Calculated properties

PET-OMat-S (machine-learned potential) predicts that GaAlSTe2 (space group Cc) has a shear modulus (Hill average) of 15.60 GPa, a Young's modulus (Hill average) of 37.64 GPa, a highest zone-centre vibration of the computed cell of 447.2 cm⁻¹, a Poisson's ratio (Hill average) of 0.206, a longitudinal speed of sound in a polycrystal of 3.162 km/s and a transverse speed of sound in a polycrystal of 1.924 km/s.
GGA-PBEsol gives CdP2 (space group Pna21) a shear modulus (Hill average) of 29.50 GPa, a Young's modulus (Hill average) of 76.64 GPa, a Poisson's ratio (Hill average) of 0.299, a longitudinal speed of sound in a polycrystal of 4.937 km/s and a transverse speed of sound in a polycrystal of 2.644 km/s.
Stillinger-Weber (force field) gives Cd6S2TeSe3 (space group Cm) a shear modulus (Hill average) of 31.13 GPa, a Young's modulus (Hill average) of 78.25 GPa, a highest zone-centre vibration of the computed cell of 355.3 cm⁻¹, an energy of mixing from Cd3STe2 and Cd3SSe2 in the P3m1 structure of 6.041 meV/atom, a Poisson's ratio (Hill average) of 0.257 and a longitudinal speed of sound in a polycrystal of 4.153 km/s.
PET-OMAD-S+D3(BJ) (machine-learned potential) predicts that NaLiSe (space group F-43m) has a shear modulus (Hill average) of 13.48 GPa, a Young's modulus (Hill average) of 35.88 GPa, an elastic constant C11 of 59.10 GPa, an elastic constant C12 of 23.56 GPa, an elastic constant C44 of 11.19 GPa and a Poisson's ratio (Hill average) of 0.331.
PET-OMAD-S+D3(BJ) (machine-learned potential) predicts that Mg6ZrO8 (space group Fm-3m) has a shear modulus (Hill average) of 97.83 GPa, a Young's modulus (Hill average) of 236.6 GPa, an elastic constant C11 of 234.8 GPa, an elastic constant C12 of 85.95 GPa, an elastic constant C44 of 117.5 GPa and a Poisson's ratio (Hill average) of 0.209.
PET-OMAD-S (machine-learned potential) predicts that ReOs (space group Pmma) has a shear modulus (Hill average) of 188.6 GPa, a Young's modulus (Hill average) of 481.9 GPa, a highest zone-centre vibration of the computed cell of 204.6 cm⁻¹, an energy of mixing from Re and Os in the P63/mmc structure of -63.30 meV/atom, a Poisson's ratio (Hill average) of 0.278 and a longitudinal speed of sound in a polycrystal of 5.277 km/s.
Stillinger-Weber (force field) predicts that Hg4Cd3Se2Te5 (space group R3m) has a shear modulus (Hill average) of 18.15 GPa, a Young's modulus (Hill average) of 48.00 GPa, an elastic constant C11 of 71.69 GPa, an elastic constant C12 of 33.05 GPa, an elastic constant C13 of 30.49 GPa and an elastic constant C33 of 74.05 GPa.
GGA-PBEsol predicts that Na5LiCl3Br3 (space group P1) has a shear modulus (Hill average) of 2.68 GPa, a Young's modulus (Hill average) of 7.64 GPa, a highest zone-centre vibration of the computed cell of 320.1 cm⁻¹, an energy of mixing from Li2ClBr and Na2ClBr in the P-4m2 structure of 2.943 meV/atom, a Poisson's ratio (Hill average) of 0.424 and a longitudinal speed of sound in a polycrystal of 3.073 km/s.
PET-OMAD-S (machine-learned potential) predicts that KBaSeCl (space group P4/mmm) has a shear modulus (Hill average) of 16.03 GPa, a Young's modulus (Hill average) of 40.77 GPa, an elastic constant C11 of 53.80 GPa, an elastic constant C12 of 30.64 GPa, an elastic constant C13 of 9.85 GPa and an elastic constant C33 of 60.60 GPa.
PET-OMat-S (machine-learned potential) gives TiMoN2 (space group Amm2) a shear modulus (Hill average) of 214.4 GPa, a Young's modulus (Hill average) of 524.8 GPa, a Poisson's ratio (Hill average) of 0.224, a longitudinal speed of sound in a polycrystal of 9.132 km/s, a transverse speed of sound in a polycrystal of 5.449 km/s and an elastic Debye temperature of 836.9 K.
SevenNet-0 (machine-learned potential) predicts that Al2B2AsBi3 (space group C2) has a shear modulus (Hill average) of 13.51 GPa, a Young's modulus (Hill average) of 38.01 GPa, a Poisson's ratio (Hill average) of 0.406, a longitudinal speed of sound in a polycrystal of 3.562 km/s, a transverse speed of sound in a polycrystal of 1.417 km/s and an elastic Debye temperature of 165.7 K.
PET-OMAD-S (machine-learned potential) predicts that PtRhCuAl3 (space group I4/mmm) (remark: doubtful: it relaxed to a cell whose proportions differ from the given one's by over 8%) has a shear modulus (Hill average) of 46.35 GPa, a Young's modulus (Hill average) of 126.9 GPa, a highest zone-centre vibration of the computed cell of 338.2 cm⁻¹, an energy of mixing from Rh2CuAl3 and Pt2CuAl3 in the P4/mmm structure of 9.231 meV/atom, a Poisson's ratio (Hill average) of 0.369 and a longitudinal speed of sound in a polycrystal of 4.950 km/s.
MACE-MPA-0 (machine-learned potential) gives Cu2ZnHfSe4 (space group I-42m) a shear modulus (Hill average) of 14.75 GPa, a Young's modulus (Hill average) of 40.86 GPa, an elastic constant C11 of 73.36 GPa, an elastic constant C12 of 53.27 GPa, an elastic constant C13 of 51.09 GPa and an elastic constant C33 of 74.67 GPa.
PET-OMat-S (machine-learned potential) predicts that Ga2AlAs3 (space group Cmc21) has a shear modulus (Hill average) of 39.02 GPa, a Young's modulus (Hill average) of 96.69 GPa, a Poisson's ratio (Hill average) of 0.239, a Vickers hardness (empirical estimate) of 5.892 GPa, a longitudinal speed of sound in a polycrystal of 4.992 km/s and a transverse speed of sound in a polycrystal of 2.924 km/s.
MACE-MPA-0 (machine-learned potential) predicts that Ti2NiAu (space group P4mm) has a shear modulus (Hill average) of 62.27 GPa, a Young's modulus (Hill average) of 163.6 GPa, an elastic constant C11 of 200.1 GPa, an elastic constant C12 of 126.6 GPa, an elastic constant C13 of 119.0 GPa and an elastic constant C33 of 188.0 GPa.
PET-MAD-S 1.6+D3(BJ) (machine-learned potential) predicts that BaSbBiO6 (space group P312) has a shear modulus (Hill average) of 36.32 GPa, a Young's modulus (Hill average) of 95.76 GPa, an elastic constant C11 of 188.0 GPa, an elastic constant C12 of 97.66 GPa, an elastic constant C13 of 48.29 GPa and an elastic constant C33 of 96.46 GPa.